Simulation summary

compound	space group	system	functional	remark	result
H2O adsorbed on bare Ti(0001)	-	coverage 0.84 per nm², reacted: split into O (on Ti) and 2 × H (on Ti), 2 O-H bonds opened	RPBE	the same calculation in r2SCAN+rVV10 missed its lab check; the slab's magnetism is unchecked; other products may be lower	reactive adsorption energy from the gas (negative if exothermic) -5.05 eV
VCoB₃	Cmcm, #63	r2SCAN structure, axes c < a < b	r2SCAN + Boltzmann transport with a constant relaxation time	this method missed its lab check on Hall coefficients for a constant mean free path; the mean Hall coefficient's sign depends on the scattering that is assumed; so anisotropic that a polycrystal's value can lie far from the mean	ordinary weak-field Hall coefficient at 295 K (negative if electron-like) (field along a) -0.920 ×10⁻¹⁰ m³/C; ordinary weak-field Hall coefficient at 295 K (negative if electron-like) (field along b) -1.08 ×10⁻¹⁰ m³/C; ordinary weak-field Hall coefficient at 295 K (negative if electron-like) (field along c) 3.14 ×10⁻¹⁰ m³/C; ordinary weak-field Hall coefficient at 295 K (negative if electron-like) (averaged over directions) 0.379 ×10⁻¹⁰ m³/C
rutile SnO₂	P4₂/mnm, #136	magnesium-for-tin substitution, charge +1, spin 3/2, about Cs symmetry, nucleus: Sn with 6 O at 2.02 to 2.20 Å, 2.2 Å from the atom with the most spin, mean of 2 alike	PBEsol on HSE06 geometries	a lower, rearranged state exists; the ground state is unsure; not a gapped ground state in this method	net spin on the atom (in its Voronoi cell) -0.006 electrons
Br adsorbed on clean TiN(100), coverage 8.4 nm⁻²	-	0.71 nm² cell	r2SCAN+rVV10	from a provisional projection	mean Br-Ti ICOHP (added Br bonded to 1 Ti) -4.43 eV; mean Br-Ti bond order ICOBI (added Br bonded to 1 Ti) 1.02
near-interfacial V_O in an amorphous Hf₀.₅Zr₀.₅O₂/SiO₂ bilayer, both layers amorphous	-	2.7 Å into the amorphous Hf0.5Zr0.5O2 from interface 1, at a site bonded to 2 Hf + 1 Zr	r²SCAN	one site in one model; a metastable level in HSE06; the glass itself may hold the carrier; includes a wider rearrangement of the stack; not converged with the cell's size; a lower structure may be missing; the same calculation in HSE06 missed its lab check	transition level above valence band of amorphous Hf0.5Zr0.5O2 (+2/+1) 3.93 eV
an isolated pair of neutral B and Ar atoms	-	lowest electronic state found, head-on collision, by centre-of-mass energy	scalar-relativistic LDA	not checked against measurements	distance of closest approach (at 1 eV) 1.775 Å; distance of closest approach (at 3 eV) 1.495 Å; distance of closest approach (at 10 eV) 1.213 Å; distance of closest approach (at 30 eV) 0.981 Å; distance of closest approach (at 100 eV) 0.726 Å; distance of closest approach (at 300 eV) 0.480 Å
aqueous [BiCl5(H2O)]²⁻	-	octahedral, singlet	B3LYP-D4/C-PCM with no outer waters	-	highest harmonic wavenumber 3823 cm-1
(La, Sb) co-doped rutile TiO₂ with 1 La and 1 Sb on Ti sites in 8 formula units	-	lowest arrangement found, stress-free, space group C2, the ideal rutile cell's axes a ≤ b, single domain at 0 K and fixed strain	LDA	the same calculation in r2SCAN+rVV10 missed its lab check; the rutile cell is partly reconstructed; functionals give different forms of the rutile cell; the cell is polar, so this may be a frozen ferroelectric's response; undoped rutile TiO2 comes out much too soft	mean static permittivity 44.4; static permittivity along a 31.0; static permittivity along b 31.0; static permittivity along c 71.1